Computed values

Calculations on the (21-30) surface of InB3O6 [P63mc] with DFT-r2SCAN yield an E_surf of 0.51 J/m^2.
Calculations on the (010) surface of Cu₂ZnSnSe₂S₂ [No. 31] with DFT-r2SCAN yield an ionization potential (IP) of 5.03 eV.
With DFT-r2SCAN, we obtain for Vac(S)⁰ in Ag₃SbS₄ [No. 31] (under sulfur-rich conditions) a ΔE_f of 0.57 eV.
With r2SCAN+rVV10, we obtain for Rb4CaCl6 [R-3c] an enthalpy of formation of -2.46 eV atom⁻¹.
Calculations on KCuSe₄ [No. 19] with r2SCAN+rVV10 yield a calculated E_g of 1.08 eV.
With DFT-r2SCAN, we obtain for TaAlB [No. 63] a modulus of rigidity of 139 GPa and a Young modulus of 341 GPa.
Calculations on Li₄ZnSi [No. 164] with r2SCAN, for its lowest face yield a specific surface energy of 0.57 J/m^2 and an electron work function of 2.39 eV.
With r2SCAN+rVV10, we obtain for Sb₂Se₃ [No. 164] a magnetic moment per atom of 0.00 μ_B/atom.
Calculations on potarite (PdHg) [P4/mmm] with DFT (LDA) yield an enthalpy of formation of -0.27 eV atom⁻¹. Experimentally, it has a formation enthalpy of -11.3 kcal/mol.
Calculations on Clᵢ in Zr₃NiAs₂ [No. 62] with DFT-r2SCAN yield a binding energy for single-Cl insertion of 0.20 eV, a relaxation volume of one Cl interstitial of 20.7 Å^3 and a net spin moment change of the simulation cell after inserting one chlorine atom of 0.00 μ_B.
With TASK, we obtain for MgO [F-43m] an excess of the minimum direct energy gap over E_g (DFT, TASK functional) of 0.00 eV.
With r2SCAN+rVV10, we obtain for the (112̄0) surface of AlSiCN [No. 156] an E_surf of 2.87 J/m^2.
Calculations on Ca₇Zn₂₄GeO₃₂ [No. 1] (NSP calculation) with B3LYP yield a D_calc of 4.68 g cm⁻³.
Calculations on AgMgInSe₃ [No. 8] with DFT-HSE06 yield an enthalpy of formation of -0.82 eV atom⁻¹.
Calculations on Dy₃InSe₂ [No. 71] with r2SCAN+rVV10 yield a D_calc of 8.34 g cm⁻³, a decomposition energy ΔE_d (compound minus competing phases) of 8 meV atom⁻¹ and a density of states at the Fermi level of 0.20 per eV per atom.
Calculations on the (110) surface of CsCl-type LiAg [Pm-3m] with the study of adsorption in the RPA (on RPBE's orbitals and structures) yield a RPA site-preference energy of CO (top minus best other site) of -0.24 eV.